Simulation summary

[r2SCAN] Ca3Ni5In intermetallic (No. 74): net magnetic moment μ = 0.00 μ_B/atom
[HSE06+D3] vacancy-ordered double perovskite K2PdCl6 (Fm-3m): net magnetic moment μ = 0.00 μ_B/atom
[r²SCAN+rVV10] Ca3Sn4Se7 (calcium tin selenide) (No. 139): net magnetic moment μ = 0.00 μ_B/atom
[PBE] CsLiPt3Ga4 intermetallic (No. 123): net magnetic moment μ = 0.00 μ_B/atom
[r²SCAN+rVV10] SrScSb (strontium scandium antimonide) (No. 139) (remark: the magnetic order is undecided): net magnetic moment μ = 0.26 μ_B/atom
[r2SCAN] In(SeO4)(OH) (No. 9): net magnetic moment μ = 0.00 μ_B/atom
[r2SCAN] Ni3Al2Si (nickel aluminum silicide) (No. 19): net magnetic moment μ = 0.00 μ_B/atom
[r2SCAN] LaRh3B2 (C2/m): net magnetic moment μ = 0.00 μ_B/atom